Simulation summary

When a Ta dopant on a Ti site (TaTi) (site 1 of 2) in Ti4Si3Ge (P2/m) (dopant: Ta, 12.5%) is calculated with DFT (PBEsol), the mean density of states in a window of roughly ±0.4 eV centred on EF is 0.580 states/eV per atom.
We ran DFT (PBEsol) on hexagonal Rb3Sb and found that its mean atomic volume is 47.6 A^3/atom.
When the AlGa2N3(100) surface (Imm2) (4.7 Å thin film) is calculated with HSE06@PBE, the ionization potential (IP) is 6.25 eV.
When Si2GeC (P-4m2) is calculated with PW91, the mean density of states in a window of roughly ±0.4 eV centred on EF is 0.178 states/eV per atom.
When the (010) surface of HfZrO4 (Pmmn) (5.3 Å film) is calculated with PBE0@PBE, the calculated bandgap energy is 4.98 eV.
When ZrTi2N3 (Immm) is calculated with PET-MAD-S 1.6 (machine-learned potential), the GH is 142.9 GPa, the aggregate Young's modulus Y (VRH) is 357.7 GPa, the ν (Hill average) is 0.251, the speed of sound (longitudinal, polycrystalline) is 8.434 km/s, the S-wave velocity of the polycrystalline material is 4.862 km/s and the elastic Debye temperature θD is 734.5 K.
We ran PET-OMAD-S (machine-learned potential) on K2Na3Cl5 (I4/mmm) and found that its elastic stiffness c44 is 8.23 GPa, its ν (Hill average) is 0.264, its speed of sound (longitudinal, polycrystalline) is 4.173 km/s, its S-wave velocity of the polycrystalline material is 2.361 km/s and its elastic Debye temperature θD is 264.8 K.
When a neutral Ga vacancy (site 3 of 3) in GaAlN2 (P3m1) (48-atom cell, from the pure elements) is calculated with DFT (PBEsol) (remark: doubtful: it includes the strain energy of another functional's geometry), the E_f is 7.64 eV.
We ran DFT (r2SCAN) on VTaO4 (Cmmm) (remark: doubtful: it includes the strain energy of another functional's geometry) and found that its E_f is -2.88 eV atom⁻¹.
We ran DFT (r2SCAN) on a neutral vacant Pb site (VPb) (site 5 of 5) in Pb5CdS5Te (P1) (relative to the pure elements, supercell of 24 atoms) (remark: doubtful: it includes the strain energy of another functional's geometry) and found that its E_f is 2.14 eV.
We ran DFT (r2SCAN) on H5AsP2O10 (P-1) and found that its effective mass of electrons is 0.93 m₀.
We ran DFT (PBE) on KCuBi2O6 (R32) and found that its calculated bandgap energy is 0.00 eV.